Computed values

When YTiMoIr₂ (I-4m2) is calculated with vdW-DF-cx, the density of states within about 0.2 eV of the Fermi level is 0.700 states/eV per atom.
We ran WC on Ta₃MoN₂ (P3m1) and found that its density of states within about 0.2 eV of the Fermi level is 0.516 states/eV per atom.
When Zn₂Sn₂BiAsSb₂ (P1) (+2.4% uniaxial strain along [001]) is calculated with DFT-PBEsol, the density of states within about 0.2 eV of the Fermi level is 0.052 states/eV per atom, the energy relative to the unstrained cell is 3.259 meV/atom and the uniaxial stress, positive in tension is 1.474 GPa.
When Cr₂NbWN₄ (P3m1) (-0.8% biaxial strain in the (0001) plane) is calculated with AM05, the density of states within about 0.2 eV of the Fermi level is 0.416 states/eV per atom.
We ran DFT-r2SCAN on CoCu₂ (P-3m1) and found that its density of states within about 0.2 eV of the Fermi level is 0.544 states/eV per atom, its mean Fermi velocity is 5.332 10⁵ m/s, its spin polarisation near the Fermi level is -49.47 % and its largest spin moment on one atom is 1.871 μB.
When InGa₂ (I4/mmm) is calculated with DFT (LDA), the density of states within about 0.2 eV of the Fermi level is 0.379 states/eV per atom and the mean Fermi velocity is 11.39 10⁵ m/s.
We ran DFT-PBEsol on Al2MoC2 (P-6m2) and found that its density of states within about 0.2 eV of the Fermi level is 0.432 states/eV per atom.
When NbWMoS₆ (Cm) is calculated with GFN1-xTB (tight binding) (remark: doubtful: it relaxed to a cell whose proportions differ from the given one's by over 8%), the density of states within about 0.2 eV of the Fermi level is 0.690 states/eV per atom.
When CdSe2 (Fm-3m) is calculated with DFT-PBEsol, the density of states within about 0.2 eV of the Fermi level is 0.691 states/eV per atom and the mean Fermi velocity is 7.584 10⁵ m/s.
We ran optB88-vdW on Re₃S₂Se₂Te₂ (P3m1) and found that its density of states within about 0.2 eV of the Fermi level is 0.834 states/eV per atom.
We ran DFT-HSE06 on MgMnCoPt (F-43m) and found that its density of states within about 0.2 eV of the Fermi level is 0.431 states/eV per atom, its spin polarisation near the Fermi level is -33.87 %, its shear modulus (Hill average) is 39.32 GPa, its Young's modulus (Hill average) is 103.8 GPa, its elastic constant C11 is 121.3 GPa and its elastic constant C12 is 83.60 GPa.
When Sc₄Pd₃Zn (P4/mmm) is calculated with DFT-r2SCAN (remark: doubtful), the density of states within about 0.2 eV of the Fermi level is 0.586 states/eV per atom.
We ran r2SCAN+rVV10 on TiNi3Au2 (Cmmm) and found that its density of states within about 0.2 eV of the Fermi level is 0.517 states/eV per atom.
We ran DFT-r2SCAN on CsCl-type LuZn and found that its density of states within about 0.2 eV of the Fermi level is 0.655 states/eV per atom and its mean Fermi velocity is 5.243 10⁵ m/s.
When Ag₃Cu₂NiIn₂ (R3m) (at 20 GPa) is calculated with LAK, the density of states within about 0.2 eV of the Fermi level is 0.253 states/eV per atom.
When IrRu₆ (R-3m) is calculated with DFT-HSE06, the density of states within about 0.2 eV of the Fermi level is 0.772 states/eV per atom.
When Zr₃Se (Cmcm) (+1.5% uniaxial strain along [010]) is calculated with GFN1-xTB (tight binding), the density of states within about 0.2 eV of the Fermi level is 3.131 states/eV per atom.
When CaSc₂Pt₃ (P4/mmm) (+3% uniaxial strain along [001]) is calculated with DFT-PBEsol, the density of states within about 0.2 eV of the Fermi level is 0.530 states/eV per atom, the energy relative to the unstrained cell is 4.452 meV/atom and the uniaxial stress, positive in tension is 2.925 GPa.
We ran DFT-PBEsol on Ta₂GaC (R-3m) and found that its density of states within about 0.2 eV of the Fermi level is 0.444 states/eV per atom, its mean Fermi velocity is 5.148 10⁵ m/s, its shear modulus (Hill average) is 72.18 GPa, its Young's modulus (Hill average) is 193.1 GPa, its elastic constant C11 is 345.6 GPa and its elastic constant C12 is 119.9 GPa.
We ran DFT-r2SCAN on Hf3Nb3Pt2 (Pmm2) (on the lattice of Ta3Nb3Pt2) and found that its density of states within about 0.2 eV of the Fermi level is 0.554 states/eV per atom, its shear modulus (Hill average) is 105.2 GPa, its Young's modulus (Hill average) is 274.7 GPa, its Poisson's ratio (Hill average) is 0.306, its longitudinal speed of sound in a polycrystal is 5.094 km/s and its transverse speed of sound in a polycrystal is 2.694 km/s.
When MnAl (manganese aluminum) (Pm-3m) (+0.75% uniaxial strain along [111]) is calculated with WC, the density of states within about 0.2 eV of the Fermi level is 1.032 states/eV per atom, the mean Fermi velocity is 2.644 10⁵ m/s, the spin polarisation near the Fermi level is -82.05 %, the largest spin moment on one atom is 1.828 μB, the energy relative to the unstrained cell is 0.566 meV/atom and the uniaxial stress, positive in tension is 1.959 GPa. In experiments on unstrained MnAl (τ, P4/mmm), the ordered moment is 1.94 μB (for Mn).
When Mo₂Si (P-31m) (-1.5% biaxial strain in the (0001) plane) is calculated with DFT-r2SCAN, the density of states within about 0.2 eV of the Fermi level is 0.415 states/eV per atom, the energy relative to the unstrained cell is 4.216 meV/atom and the mean in-plane stress, positive in tension is -2.374 GPa.
We ran AM05 on Mn₅V₃ (Cmmm) (on the lattice of Mo5V3) (remark: doubtful) and found that its density of states within about 0.2 eV of the Fermi level is 0.940 states/eV per atom, its spin polarisation near the Fermi level is -35.32 % and its largest spin moment on one atom is 3.229 μB.
When Mn₄Fe₂GaSn (Pmmm) is calculated with DFT-r2SCAN, the density of states within about 0.2 eV of the Fermi level is 0.825 states/eV per atom, the spin polarisation near the Fermi level is -5.52 % and the largest spin moment on one atom is 3.021 μB.
When WMoIr2Co4 (Amm2) (-1% biaxial strain in the (001) plane) is calculated with DFT-r2SCAN, the density of states within about 0.2 eV of the Fermi level is 0.521 states/eV per atom, the spin polarisation near the Fermi level is 17.79 % and the largest spin moment on one atom is 1.141 μB.
When SrIr₂O₆ (P-31m) is calculated with DFT-r2SCAN, the density of states within about 0.2 eV of the Fermi level is 0.541 states/eV per atom, the spin polarisation near the Fermi level is 46.23 % and the largest spin moment on one atom is 0.598 μB.
When Mo₂ReS₄Se₂ (Cm) (-0.75% biaxial strain in the (001) plane) is calculated with rev-vdW-DF2 (remark: doubtful: the average over energy may be far from the value at the Fermi level itself, and can even change the other way), the density of states within about 0.2 eV of the Fermi level is 0.548 states/eV per atom.
We ran DFT-r2SCAN on Zr6AgAu (Pm-3) (on the lattice of Ti6AgAu) and found that its density of states within about 0.2 eV of the Fermi level is 0.954 states/eV per atom.
When MAX-phase Ti₂AlN is calculated with rSCAN, the density of states within about 0.2 eV of the Fermi level is 0.452 states/eV per atom.
When ZrV5Cr2 (I4/mmm) is calculated with DFT (LDA), the density of states within about 0.2 eV of the Fermi level is 1.634 states/eV per atom.
We ran TPSS on Mo₃CrAl₂C₂ (P3m1) and found that its density of states within about 0.2 eV of the Fermi level is 0.644 states/eV per atom.
We ran DFT (LDA) on YPd₂Sn₂ (I4/mmm) (on the lattice of YPd2Ge2) and found that its density of states within about 0.2 eV of the Fermi level is 0.431 states/eV per atom.